Simulation summary

[ωB97M-V//ωB97X-D3(BJ)] Co⁺ + OAc + 2e⁻ product channel in the electron ionization of gas-phase Co(OAc) (remark: not checked against measurements): 0 K thermochemical limit for the reaction = 11.35 eV
[r2SCAN-D4//ωB97X-D3(BJ)] gas-phase electron-impact dissociative ionization e + MnCl(CO)2 → MnCl(CO)⁺ + CO + 2e (remark: not checked against measurements): 0 K thermochemical limit for the reaction = 8.34 eV
[PBE0-D3(BJ)//ωB97X-D3(BJ)] gas-phase dissociative ionization e⁻ + MeNHNH2 → CH3NHNH + H⁺ + 2 e⁻, parent molecule: methylhydrazine: 0 K thermochemical limit for the reaction = 16.88 eV
[ωB97M-V//ωB97X-D3(BJ)] the gas-phase ion-pair formation e⁻ + IrCp(N2) → IrCp⁻ + N2⁺ + e⁻ (remark: not checked against measurements): 0 K thermochemical limit for the reaction = 16.25 eV
[ωB97M-V//ωB97X-D3(BJ)] electron-induced cleavage of a free CF3CH2OH molecule into neutral CF3, the CH2OH⁺ fragment ion and 2 outgoing electrons, parent molecule: 2,2,2-trifluoroethanol: 0 K thermochemical limit for the reaction = 11.59 eV
[B2GP-PLYP-D3(BJ)//ωB97X-D3(BJ)] gas-phase dissociative ionization e⁻ + La(tBu)Cl2 → La(tBu)Cl⁺ (rearranged) + Cl + 2 e⁻ (remark: not checked against measurements): 0 K thermochemical limit for the reaction = 10.46 eV
[B2GP-PLYP-D3(BJ)//ωB97X-D3(BJ)] gas-phase dissociative ionization e⁻ + Ni(dmamp)2 → Ni(dmamp)⁺ + dmamp + 2 e⁻, dmamp: 1-dimethylamino-2-methyl-2-propoxo (remark: not checked against measurements): 0 K thermochemical limit for the reaction = 11.16 eV
[ωB97M-V//ωB97X-D3(BJ)] gas-phase DEA reaction SiH3SiH + e⁻ → Si(SiH3)⁻ + H (remark: not checked against measurements): 0 K thermochemical limit for the reaction = 1.59 eV
[r2SCAN-D4//ωB97X-D3(BJ)] the gas-phase dissociative electron attachment e⁻ + BHF2 → BHF + F⁻ (remark: not checked against measurements): 0 K thermochemical limit for the reaction = 3.96 eV
[r2SCAN-D4//ωB97X-D3(BJ)] gas-phase dissociative ionization e⁻ + Ga(OEt)3 → Ga(OEt)2 + OEt⁺ (rearranged) + 2 e⁻ (remark: not checked against measurements): 0 K thermochemical limit for the reaction = 9.89 eV
[PBE0-D3(BJ)//ωB97X-D3(BJ)] gas-phase dissociative ionization e⁻ + ReO3Me → ReO3 + CH3⁺ + 2 e⁻ (remark: not checked against measurements): 0 K thermochemical limit for the reaction = 13.47 eV
[ωB97M-V//ωB97X-D3(BJ)] gas-phase ion-pair dissociation e⁻ + NiCl2(AsH3) → NiCl(AsH3)⁺ + Cl⁻ + e⁻ (remark: not checked against measurements): 0 K thermochemical limit for the reaction = 7.62 eV